Calculated properties

| crystal | symmetry | system | functional | remark | result |
|---|---|---|---|---|---|
| amorphous Ta2O5 | - | reaction Ta-O + NH3 → Ta-NH2 + H-O of one molecule with one Ta-O bond, at one 1.92 Å bond picked for a low product, with the attacked Ta bonded to 5 O, and the leaving O to 2 Ta at an angle of 153° to the bond | PBE0-D3(BJ) on r2SCAN+rVV10 geometries | the same calculation in r2SCAN+rVV10 missed its lab check on reaction energies; a learned potential made the glass; other bonds change too; the search is unsure in glasses with a metal; the attacked bond doesn't fully break | reaction energy (from the free gas and the empty glass, negative if favourable) -0.68 eV |
| 3C-SiC | F-43m | interstitial Cr | r2SCAN with HSE06 band edges | a lower state may be missing | zero phonon line (electron capture at charge +2) 1.37 eV; relaxation energy (electron capture at charge +2) 0.30 eV; mean phonon energy (electron capture at charge +2) 90 meV; lower bound on the Huang Rhys factor (electron capture at charge +2) 3.3; classical barrier to nonradiative capture (electron capture at charge +2) 0.97 eV; emission width at 300 K (electron capture at charge +2) 0.40 eV |